DFT results

r²SCAN with HSE06 band edges run on LaTa₃O₉ [Pnma], substitutional W on the Ta site (W_Ta), at (0, 0, 0) on Wyckoff site 4a, growth optimized to form this defect (remark: further charges may be stable) finished: formation energy with Fermi level at valence band top (charge +1) = -2.82 eV, formation energy with Fermi level at valence band top (charge 0) = 0.46 eV, formation energy with Fermi level at valence band top (charge -1) = 4.09 eV, formation energy with Fermi level at valence band top (charge -2) = 8.17 eV
r²SCAN run on LaPtCuAl5 [Imm2] finished: field gradient Vzz (Pt) = 6.18 ×10²¹ V/m², field gradient's asymmetry (Pt) = 0.91
r²SCAN run on Ce₆Os₂Pb [C2/m], Mössbauer signal from 189Os nuclei finished: quadrupole coupling (Os) = 31.03 mm/s, field gradient Vzz (Os) = 43.6 ×10²¹ V/m², field gradient's asymmetry (Os) = 0.08
r²SCAN+rVV10 run on AuGa₅Te₈ [P4̄2m] finished: field gradient Vzz (Au) = -2.28 ×10²¹ V/m², field gradient's asymmetry (Au) = 0.00, quadrupole coupling size (Au) = 30.1 MHz, highest NQR line (Au) = 15.1 MHz
DD-RSH-CAM run on NbRhGe [F4̄3m], vacant Ge site (Va_Ge) (remark: further charges may be stable) finished: transition level above valence band (+2/+1) = 0.49 eV, transition level below conduction band (+2/+1) = 0.57 eV, transition level above valence band (+1/0) = 0.65 eV, transition level below conduction band (+1/0) = 0.42 eV, transition level above valence band (0/-1) = 0.87 eV, transition level below conduction band (0/-1) = 0.19 eV
r²SCAN + spin-orbit coupling run on FePd₉Bi₂ [P4/mmm] finished: orbital moments (spins along c, Fe) = 0.046 μB, orbital moments (spins along a, Fe) = 0.066 μB
HSE06 + spin-orbit coupling run on ZnSb₂ [P2₁/c], p-type conduction finished: Seebeck coefficient at 300 K (doping 1e+21 per cm³) = 17 μV/K
r²SCAN run on BaTiGe₂O₇ [C2] finished: rms displacement at 298 K (Ge, a) = 0.065 Å, rms displacement at 298 K (Ge, b) = 0.071 Å, rms displacement at 298 K (Ge, c) = 0.063 Å, rms displacement at 298 K (O, a) = 0.096 Å, rms displacement at 298 K (O, b) = 0.092 Å, rms displacement at 298 K (O, c) = 0.094 Å
revTPSS run on skutterudite LaRu₄Sb₁₂ finished: energy of formation = -0.38 eV per atom
r²SCAN+rVV10 with HSE06 band edges run on C₁₄H₁₄N₁₂O₆Zn [P1̄], vacant C site (Va_C), 2i site at (0.17, 0.8, 0.59), in equilibrium with the host's decomposition products (remark: Its formation energy is below zero at every Fermi level, so either the crystal takes up this defect in bulk, or a competing phase that would limit it isn't listed) finished: formation energy with Fermi level in mid gap = -0.78 eV
HSE run on tetragonal ZnGeP₂ (100) grown on cubic GaP (100), coincidence cell 2 (remark: not checked against measurements) finished: valence offset (film less substrate) = 0.10 eV
HSE06 + spin-orbit coupling run on BaPbO3 [Imma], holes finished: Seebeck coefficient at 300 K (doping 1e+18 per cm³) = 616 μV/K, Seebeck coefficient at 300 K (doping 1e+19 per cm³) = 419 μV/K, Seebeck coefficient at 300 K (doping 1e+20 per cm³) = 230 μV/K, Seebeck coefficient at 300 K (doping 1e+21 per cm³) = 78 μV/K
r²SCAN + spin-orbit coupling run on HfCo₃Al₂ [P4/mmm] finished: magnetic anisotropy constant = 0.29 MJ/m³, magnetic anisotropy energy = 0.047 meV per magnetic atom
r²SCAN+rVV10 with HSE06 band edges run on cubic ZrB₁₂ (100)/orthorhombic ZnAs (100) interface (remark: this method failed a lab check: a barrier's change between two metals on one substrate) finished: electron barrier = 0.74 eV, hole barrier = 0.17 eV
r²SCAN run on BaMg₁₁Au [C2/m] finished: field gradient Vzz (Au) = -4.28 ×10²¹ V/m², field gradient's asymmetry (Au) = 0.24
HSE06 + spin-orbit coupling run on Ca₃Te₂S [P3̄m1] finished: undoped Seebeck coefficient (a, 900 K) = -110 μV/K
r²SCAN + spin-orbit coupling run on MnFe3Pd12 [P4/mmm] finished: magnetic anisotropy constant = 0.020 MJ/m³, magnetic anisotropy energy = 0.0074 meV per magnetic atom
r²SCAN + spin-orbit coupling run on La₂ZrS₅ [Pnma] finished: undoped carriers of each sign (600 K) = 5.7e+13 per cm³
r²SCAN with HSE06 band edges run on La₂ScAlO₆ [P2₁/c], Al on the Sc site (Al_Sc), under the most favorable growth conditions for the defect finished: formation energy with Fermi level in mid gap = 0.31 eV
r²SCAN run on Sr2AuGa7 [P4mm] finished: field gradient Vzz (Au) = -13.7 ×10²¹ V/m², field gradient's asymmetry (Au) = 0.00, quadrupole coupling size (Au) = 182 MHz, highest NQR line (Au) = 90.9 MHz
r²SCAN run on MoRu gate on SiO₂ (remark: a learned potential made the glass) finished: unrelaxed work of separation = 1.322 J/m²
HSE run on BaYCuTe₂Se [Cmcm], substitutional Zr on the Y site (Zr_Y) (remark: further charges may be stable) finished: transition level above valence band (+1/0) = 0.94 eV, transition level below conduction band (+1/0) = 0.33 eV
r²SCAN with HSE06 band edges run on BaSiN₂ [Cmce], substitutional Fe on the Si site (Fe_Si), under the most favorable growth conditions for the defect finished: formation energy with Fermi level at valence band top (charge +2) = -0.39 eV, formation energy with Fermi level at valence band top (charge +1) = 0.14 eV
r²SCAN+rVV10 with HSE06 band edges run on hexagonal Dy (0001)/orthorhombic SnS (100) interface (remark: this method failed a lab check: a barrier's change between two metals on one substrate; 4f levels left out) finished: electron barrier = 0.40 eV